First-principles data

CrFe3S6 in R-3, No. 148; N12 (remark: doubtful: it includes the strain energy of another functional's geometry); E_f -0.44 eV/atom